DFT results

Crystal	System	Functional	Remark	Result
the aqueous cleavage of the Ga-O bond of GaF2(H2O)-OGa(OH)2(H2O) (a cluster model of Ga2O3) by HF with H3O⁺	3 further explicit waters, etchant at 1 mol/L, its parts already together, a path on which the metal first binds the new group	ωB97M-V/SMD//B3LYP-D4	this method missed its lab check; the change with temperature is unreliable; the metal has fewer neighbors than in many solids, so may react far more easily than its film; the metal may hold too few waters; ωB97M-V's barriers on metals are below measured ones; forms with a further bridge, which can be much lower, were left out	overall free-energy barrier ΔG‡ (80 °C, largest climb from the reactants or any earlier minimum) 47.9 kJ/mol; common logarithm of the transition-state theory (TST) rate per bond per second with 1 molar pre-associated etchant at 80 °C 5.8
the aqueous cleavage of the Si-Si bond of SiH(OSiH3)2-SiH3 (a cluster model of silicon's native oxide) by water (helped by NH3)	3 further explicit waters, etchant at 1 mol/L, associative path	ωB97M-V/SMD//B3LYP-D4	this method missed its lab check; the change with temperature is unreliable	overall free-energy barrier ΔG‡ (80 °C, largest climb from the reactants or any earlier minimum) 63.1 kJ/mol; log10 of the Eyring rate constant per bond (s⁻¹) at 80 °C and 1 M etchant 3.5
hydrolysis of the Si–Ge bond in the SiGe cluster model Si(GeH3)(SiH3)(OH)-GeH3 by H2O in aqueous solution	extra explicit H2O: 3, medium: pure water, mechanism: direct with no adduct	ωB97M-V/SMD//B3LYP-D4	this method missed its lab check; the change with temperature is unreliable; ωB97M-V's barriers for Ge and SiGe are far above those from measured etch rates	overall free-energy barrier ΔG‡ (80 °C, largest climb from the reactants or any earlier minimum) 99.7 kJ/mol; log10 of the Eyring rate constant per bond (s⁻¹) in pure water at 80 °C -1.9; overall free-energy barrier ΔG‡ (160 °C, largest climb from the reactants or any earlier minimum) 114.1 kJ/mol; log10 of the Eyring rate constant per bond (s⁻¹) in pure water at 160 °C -0.8
the aqueous cleavage of the Si-Si bond of SiH2-Si on an edge of a ten-atom cage cut from silicon and capped with H, as on a (100) face (a cluster model of silicon) by HF with H3O⁺	3 further explicit waters, etchant at 1 mol/L, its parts already together, direct path with no adduct	ωB97M-V/SMD//B3LYP-D4	this method missed its lab check; the change with temperature is unreliable	overall free-energy barrier ΔG‡ (80 °C, largest climb from the reactants or any earlier minimum) 139.2 kJ/mol; common logarithm of the transition-state theory (TST) rate per bond per second with 1 molar pre-associated etchant at 80 °C -7.7
Ti–O bond cleavage in Ti(OH)3-OTi(OH)3 (a cluster model of TiO2) by F⁻ in aqueous solution	no further explicit solvent waters, etchant at 1 M, metal binds the new group first	ωB97M-V/SMD//B3LYP-D4	this method missed its lab check; the change with temperature is unreliable; the metal has fewer neighbors than in many solids, so may react far more easily than its film; the metal may hold too few waters; with so few waters the barrier may be far off; ωB97M-V's barriers on metals are below measured ones; forms with a further bridge, which can be much lower, were left out	overall free-energy barrier ΔG‡ (80 °C, largest climb from the reactants or any earlier minimum) 46.7 kJ/mol; log10 of the Eyring rate constant per bond (s⁻¹) at 80 °C and 1 M etchant 6.0
aqueous oxidation of the Si-H bond of Si(OSiH3)3-H (a cluster model of silicon's native oxide) by Cl2	oxidation by a one-step mechanism, 1 mol dm⁻³ etchant, 3 explicit water molecules added	ωB97M-V/SMD//B3LYP-D4	this method missed its lab check; the change with temperature is unreliable	overall free-energy barrier ΔG‡ (80 °C, largest climb from the reactants or any earlier minimum) 62.6 kJ/mol; log10 of the Eyring rate constant per bond (s⁻¹) at 80 °C and 1 M etchant 3.6
breaking of the Si-C bond in a cluster model of SiC or SiCO, Si(OH)3-CH2Si(OH)3, by H2O in the aqueous phase	extra explicit H2O: 3, medium: pure water, mechanism: associative	ωB97M-V/SMD//B3LYP-D4	this method missed its lab check; the change with temperature is unreliable	overall free-energy barrier ΔG‡ (80 °C, largest climb from the reactants or any earlier minimum) 182.8 kJ/mol; log10 of the Eyring rate constant per bond (s⁻¹) in pure water at 80 °C -14.2; overall free-energy barrier ΔG‡ (160 °C, largest climb from the reactants or any earlier minimum) 198.9 kJ/mol; log10 of the Eyring rate constant per bond (s⁻¹) in pure water at 160 °C -11.0
breaking of the Ga-O bond in a cluster model of Ga2O3, GaF2(H2O)-OGa(OH)2(H2O), by aqueous H2O2 along a pathway that preserves the latter's O-O bond	plus 3 explicit H2O, etchant conc. 1 M, route beginning with attachment of the incoming group to the metal	ωB97M-V/SMD//B3LYP-D4	this method missed its lab check; the change with temperature is unreliable; the metal has fewer neighbors than in many solids, so may react far more easily than its film; the metal may hold too few waters; ωB97M-V's barriers on metals are below measured ones; forms with a further bridge, which can be much lower, were left out	overall free-energy barrier ΔG‡ (80 °C, largest climb from the reactants or any earlier minimum) 45.2 kJ/mol; log10 of the Eyring rate constant per bond (s⁻¹) at 80 °C and 1 M etchant 6.2